Calculated properties

GLLB-SC predicts that Hf2Pt2S7Se (space group Cm) (on the lattice of Hf2Sn2S7Se) has an electron effective mass of 0.53 m_e. WC predicts that vacancy-ordered double perovskite Cs₂SnCl₆ has an electron effective mass of 0.61 m_e. r2SCAN+rVV10 predicts that a sheet of ScTeCl has an electron effective mass of 0.87 m_e. Measurements on unstrained BaTiO3 (P4mm) find an electron mass of 6.5 m_e. DFT (r2SCAN) gives tetragonal BaTiO₃ (-2.4% biaxial strain in the (110) plane) an electron effective mass of 0.64 m_e.